GGA-PBEsol run on Ba2SrIn2As4 in C2/m finished: lowest optical phonon at the zone centre (negative if imaginary) = 50.37 cm⁻¹